formula	space group	case	functional	DOS within ~0.4 eV of E_F [states/eV per atom]
Sn8C7Ge	P3m1	+1.6% biaxial strain in the (0001) plane, other dimensions held	PBE	0.125